Simulation summary

Compound & Space group & System & Theory & Result \\
\hline
Rb$_{2}$HfBr$_{4}$I$_{2}$ & C2/m & +1.2% uniaxial strain along [010] & GGA-PBEsol & frequency of the lowest Γ-point optical mode (negative values denote imaginary frequencies) 18.27 cm⁻¹; direction-averaged optical dielectric constant 3.728; orientationally averaged refractive index in the long-wavelength limit 1.931 \\
Hg$_{6}$S$_{5}$Se & P3m1 & - & r²SCAN & frequency of the lowest Γ-point optical mode (negative values denote imaginary frequencies) 15.43 cm⁻¹ \\